DFT results

| formula | space group | system | functional | result |
|---|---|---|---|---|
| BaTi$_{10}$Tc$_{8}$Ge$_{2}$ | P4/nmm, No. 129 | - | r2SCAN | E$_{form}$ -0.57 eV atom⁻¹ |
| FeAlSi | I4mm, No. 107 | - | r2SCAN | incompressibility 164 GPa |
| Mo2Ir2N | P63/mmc | (0001) surface, slab: large | r2SCAN | E$_{ad}$ of N using r²SCAN 0.09 eV; E$_{ad}$ of O using r²SCAN 1.08 eV; r2SCAN-calculated ΔΔE_ads(N − O) -0.99 eV |
| Cs$_{2}$Y$_{2}$Ti$_{3}$O$_{10}$ | C2/c, No. 15 | - | r²SCAN+U+rVV10 | mass density 5.22 g/cm3; decomposition energy (negative if stable) 11 meV atom⁻¹ |